First-principles data

According to HSE06, C on N's site next to interstitial H in wurtzite AlN [P63mc] (charge -1, spin 1/2, about Cs symmetry, nucleus: Al with 1 H at 1.80 Å, 3 N at 1.92 Å and 1 C at 1.96 Å, 1.8 Å from the atom with the most spin) (remark: this charge is never the stable one) has an e²qQ/h of ²⁷Al of -3.34 MHz, an EFG asymmetry parameter η of 0.31, a N↑ − N↓ in the atom's Voronoi cell of 0.021 electrons, a site-projected net spin of s character (PAW sphere) of 0.001 electrons, a l = 1 component of the spin population in the atom's PAW sphere of 0.003 electrons and a N_d↑ − N_d↓ in the atom's PAW sphere of 0.012 electrons. At the DD-PBE0 on HSE06 geometries level, N in an interstitial position (N_i) in corundum (alumina) (charge +2, spin 1/2, about C1 symmetry, nucleus: Al with 6 O at 1.79 to 2.13 Å, 2.91 Å from the atom with the most spin) (remark: a lower, rearranged state exists) shows an e²qQ/h of ²⁷Al of 7.62 MHz and a N↑ − N↓ in the atom's Voronoi cell of 0.006 electrons. At the HSE06 level, substitutional Al on the Si site paired with a vacancy on the O sublattice (Al_Si–V_O) in α-quartz silica [P3_221] (charge 0, spin 1/2, about C1 symmetry, nucleus: Al with 3 O at 1.67 to 1.69 Å, part of the defect, 3.09 Å from the atom with the most spin) (remark: this charge is never the stable one) shows an e²qQ/h of ²⁷Al of 26.5 MHz, an EFG asymmetry parameter η of 0.15, a N↑ − N↓ in the atom's Voronoi cell of 0.157 electrons, a site-projected net spin of s character (PAW sphere) of 0.007 electrons, a l = 1 component of the spin population in the atom's PAW sphere of 0.014 electrons and a N_d↑ − N_d↓ in the atom's PAW sphere of 0.010 electrons.